r²SCAN+rVV10 gives Bi<sub>2</sub>Gd<sub>2</sub>Cs<sub>2</sub>S [I4/mmm] a bandgap calculated with spin–orbit coupling (SOC) of 0.00 eV. hybrid DFT (HSE06) gives ZnHf4N2S [P-6m2] a bandgap calculated with spin–orbit coupling (SOC) of 0.00 eV. hybrid DFT (HSE06) gives InPd<sub>4</sub>La<sub>2</sub>Sb<sub>3</sub> [P-4m2] a bandgap calculated with spin–orbit coupling (SOC) of 0.00 eV. DFT (r2SCAN) gives Ga<sub>2</sub>PtMg<sub>2</sub> [C2/m] a bandgap calculated with spin–orbit coupling (SOC) of 0.00 eV. DFT (r2SCAN) predicts that Pt3CuAl2 [P4/mmm] has a bandgap calculated with spin–orbit coupling (SOC) of 0.00 eV. hybrid DFT (HSE06) predicts that AuSr<sub>2</sub>N [Cmcm] has a bandgap calculated with spin–orbit coupling (SOC) of 0.07 eV. DFT (r2SCAN) gives Au<sub>4</sub>Ag<sub>2</sub>CaGe [R-3m] a bandgap calculated with spin–orbit coupling (SOC) of 0.00 eV. DFT (r2SCAN) gives PdRh<sub>3</sub>La<sub>2</sub>Sb<sub>4</sub> [P-4m2] a bandgap calculated with spin–orbit coupling (SOC) of 0.00 eV.